DFT results

With LC-ωPBE-D3(BJ)/SMD//B3LYP-D4, we obtain for Si–O bond scission in aqueous Si(OH)₃-OSi(OH)₃, a molecular model of SiO₂, by H2O with the aid of H₃PO₄ (3 further explicit waters, etchant at 1 mol/L, associative path) (remark: this method missed its lab check) a ΔG of the reactant complex vs. separated reactants (25 °C) of -0.1 kJ/mol, a free energy of the Si–O bond-forming transition state TS1 relative to the isolated reactants at 25 °C of 63.7 kJ/mol, a G(first intermediate, adduct) − G(separated reactants) at 25 °C of 57.6 kJ/mol, a Gibbs free energy of the third transition state (Si–O cleavage with 2 H transfers) relative to the separated reactants at 25 °C of 89.9 kJ/mol and a relative Gibbs energy of the post-reaction complex (25 °C, separated reactants as zero) of 18.5 kJ/mol. With ωB97M-V/SMD//B3LYP-D4, we obtain for the wet chemical oxidation of the Si-Si bond in silicon (cluster model Si(SiH₃)₂F-SiH₃) by aqueous HO₂⁻ (3 further explicit waters, etchant at 1 mol/L, multistep oxidation) (remark: this method missed its lab check) a ΔG of the reactant complex vs. separated reactants (25 °C) of 19.0 kJ/mol, a G(first intermediate, adduct) − G(separated reactants) at 25 °C of 13.9 kJ/mol, a Gibbs energy of the second transition state relative to the separated reactants (Si-O forms and Si-O breaks, 25 °C) of 18.9 kJ/mol, a Gibbs energy of the second intermediate relative to the separated reactants (with the bond whole, 25 °C) of 9.5 kJ/mol, a Gibbs energy of the third transition state relative to the separated reactants (Si-O forms and Si-O breaks, 25 °C) of 16.0 kJ/mol and an Int3 adduct free energy vs. free reactants (25 °C) of -32.4 kJ/mol. Calculations on OH⁻-mediated Zr–O bond scission in the ZrO₂ model cluster Zr(OH)₃-OZr(OH)₃ in water (3 further explicit waters, etchant at 1 mol/L, hydrolysis) with ωB97M-V/C-PCM//B3LYP-D4 (remark: this method missed its lab check; includes the metal's uptake of water; the metal may hold too few waters; forms with a further bridge, which can be much lower, were left out) yield a ΔG of the reactant complex vs. separated reactants (25 °C) of -142.3 kJ/mol, a free energy barrier to Zr–O bond breaking measured from the isolated reactants at 25 °C of -84.6 kJ/mol and a relative Gibbs energy of the post-reaction complex (25 °C, separated reactants as zero) of -125.7 kJ/mol. Calculations on the aqueous reaction of water with the SiO₂ model cluster Si(OH)₃-OSi(OH)₃ that breaks the Si–O bond (2 further explicit waters, in pure water, associative path) with PBE0-D3(BJ)/SMD//B3LYP-D4 (remark: this method missed its lab check) yield a ΔG of the reactant complex vs. separated reactants (25 °C) of -5.8 kJ/mol, a G(first intermediate, adduct) − G(separated reactants) at 25 °C of 55.9 kJ/mol, a Gibbs free energy of the second intermediate (adduct) relative to the separated reactants at 25 °C of 82.5 kJ/mol, a Gibbs free energy of TS3 (Si-O bond cleavage and H transfer) relative to the separated reactants at 25 °C of 84.6 kJ/mol and a relative Gibbs energy of the post-reaction complex (25 °C, separated reactants as zero) of 12.3 kJ/mol. With LC-ωPBE-D3(BJ)/SMD//B3LYP-D4, we obtain for the aqueous cleavage of the Si-O bond of Si(OH)2-O in the ring Si(OH)2O(Si(OH)2O)2 (a cluster model of strained SiO2) by HF2⁻ (3 further explicit waters, etchant at 1 mol/L, associative path) (remark: this method missed its lab check) a ΔG of the reactant complex vs. separated reactants (25 °C) of -13.7 kJ/mol, a free energy of the Si–F bond-forming transition state TS1 relative to the isolated reactants at 25 °C of 35.6 kJ/mol, a G_rel of the intermediate (adduct, 25 °C, separated reactants as reference) of 25.8 kJ/mol, a Gibbs free energy of TS2 (Si–O bond cleavage with H transfer) relative to the separated reactants at 25 °C of 34.6 kJ/mol and a relative Gibbs energy of the post-reaction complex (25 °C, separated reactants as zero) of 0.0 kJ/mol. With ωB97M-V/C-PCM//B3LYP-D4, we obtain for the aqueous cleavage of the Ga-O bond of Ga(OH)2(H2O)-OGa(OH)2(H2O) (a cluster model of Ga2O3) by H2SO4 (3 further explicit waters, etchant at 1 mol/L, its parts already together, a path on which the metal first binds the new group) (remark: this method missed its lab check; includes the metal's uptake of water; the metal may hold too few waters; forms with a further bridge, which can be much lower, were left out) a ΔG of the reactant complex vs. separated reactants (25 °C) of -37.2 kJ/mol, a free energy of the Ga–O bond-forming transition state TS1 relative to the isolated reactants at 25 °C of -26.7 kJ/mol, a relative free energy of the pre-cleavage intermediate carrying a new non-aqua ligand on the metal (25 °C, sum of isolated reactants set to zero) of -90.3 kJ/mol, a ΔG_TS2 relative to the free reactants (Ga-O breaking, T = 25 °C) of -23.0 kJ/mol and a relative Gibbs energy of the post-reaction complex (25 °C, separated reactants as zero) of -46.4 kJ/mol. With ωB97M-V/SMD//B3LYP-D4, we obtain for Si-H bond cleavage in SiH(GeH₃)₂-H (SiGe cluster model) by aqueous HF₂⁻ (3 further explicit waters, etchant at 1 mol/L, associative path) (remark: this method missed its lab check) a ΔG of the reactant complex vs. separated reactants (25 °C) of 30.2 kJ/mol, a free energy of the Si–F bond-forming transition state TS1 relative to the isolated reactants at 25 °C of 59.5 kJ/mol, a G_rel of the intermediate (adduct, 25 °C, separated reactants as reference) of 56.4 kJ/mol, a Gibbs free energy of TS2 (Si–H bond cleavage with H transfer) relative to the separated reactants at 25 °C of 79.8 kJ/mol and a relative Gibbs energy of the post-reaction complex (25 °C, separated reactants as zero) of -47.8 kJ/mol. Calculations on H₂PO₄⁻-induced rupture of the Si–O linkage of Si(OH)₃-OH in aqueous medium (3 further explicit waters, etchant at 1 mol/L, associative path) with LC-ωPBE-D3(BJ)/SMD//B3LYP-D4 (remark: this method missed its lab check) yield a ΔG of the reactant complex vs. separated reactants (25 °C) of 9.3 kJ/mol, a Gibbs free energy of the first transition state (Si-O bond formation and H transfer) relative to the separated reactants at 25 °C of 55.3 kJ/mol, a G_rel of the intermediate (adduct, 25 °C, separated reactants as reference) of 45.2 kJ/mol, a ΔG_TS2 relative to the free reactants (Si-O breaking, T = 25 °C) of 54.0 kJ/mol and a relative Gibbs energy of the post-reaction complex (25 °C, separated reactants as zero) of 1.7 kJ/mol. With LC-ωPBE-D3(BJ)/SMD//B3LYP-D4, we obtain for the aqueous cleavage of the Si-O bond of SiH2(OSiH3)-OSiH3 (a cluster model of hydrogen silsesquioxane) by HF2⁻ (3 further explicit waters, etchant at 1 mol/L, associative path) (remark: this method missed its lab check) a ΔG of the reactant complex vs. separated reactants (25 °C) of 37.5 kJ/mol, a free energy of the Si–F bond-forming transition state TS1 relative to the isolated reactants at 25 °C of 49.3 kJ/mol, a G_rel of the intermediate (adduct, 25 °C, separated reactants as reference) of 39.2 kJ/mol, a Gibbs free energy of TS2 (Si–O bond cleavage with H transfer) relative to the separated reactants at 25 °C of 41.5 kJ/mol and a relative Gibbs energy of the post-reaction complex (25 °C, separated reactants as zero) of 15.7 kJ/mol. With ωB97M-V/SMD//B3LYP-D4, we obtain for the splitting of the Si-H bond of the SiGe model compound SiH₂(GeH₃)-H by the F⁻ anion in water (3 further explicit waters, etchant at 1 mol/L, associative path) (remark: this method missed its lab check) a ΔG of the reactant complex vs. separated reactants (25 °C) of 34.2 kJ/mol, a free energy of the Si–F bond-forming transition state TS1 relative to the isolated reactants at 25 °C of 55.0 kJ/mol, a G_rel of the intermediate (adduct, 25 °C, separated reactants as reference) of 45.3 kJ/mol, a Gibbs free energy of TS2 (Si–H bond cleavage with H transfer) relative to the separated reactants at 25 °C of 115.9 kJ/mol and a relative Gibbs energy of the post-reaction complex (25 °C, separated reactants as zero) of -22.6 kJ/mol. With ωB97M-V/SMD//B3LYP-D4, we obtain for the breaking of the silicon–silicon bond in SiH₂(OH)-Si(GeH₃)₃ (a molecular model of SiGe) by the OH⁻ ion in water (3 further explicit waters, etchant at 1 mol/L, associative path) (remark: this method missed its lab check) a ΔG of the reactant complex vs. separated reactants (25 °C) of -10.8 kJ/mol, a free energy of the Si–O bond-forming transition state TS1 relative to the isolated reactants at 25 °C of 39.8 kJ/mol, a G(first intermediate, adduct) − G(separated reactants) at 25 °C of 9.9 kJ/mol, a Gibbs free energy of the second intermediate (bond cleaved, new group on the central atom) relative to the separated reactants at 25 °C of -37.5 kJ/mol, a TS3 free energy referenced to the free reactants (H transfer, 25 °C) of -17.0 kJ/mol and a relative Gibbs energy of the post-reaction complex (25 °C, separated reactants as zero) of -97.6 kJ/mol. Calculations on the aqueous cleavage of the Si-Si bond of SiH2(OH)-SiH3 (a cluster model of silicon) by HF (3 further explicit waters, etchant at 1 mol/L, associative path) with LC-ωPBE-D3(BJ)/SMD//B3LYP-D4 (remark: this method missed its lab check) yield a ΔG of the reactant complex vs. separated reactants (25 °C) of 20.5 kJ/mol, a G(first intermediate, adduct) − G(separated reactants) at 25 °C of 56.4 kJ/mol, a ΔG(separated reactants → TS2) for Si–Si bond cleavage at 25 °C of 99.1 kJ/mol, a Gibbs free energy of the second intermediate (bond cleaved, new group on the central atom) relative to the separated reactants at 25 °C of 91.2 kJ/mol and a relative Gibbs energy of the post-reaction complex (25 °C, separated reactants as zero) of -90.6 kJ/mol.